DFT results

DFT-LDA run on AgKF6 (11-20) [#166], 7.7 Å film finished: ionization energy = 9.50 eV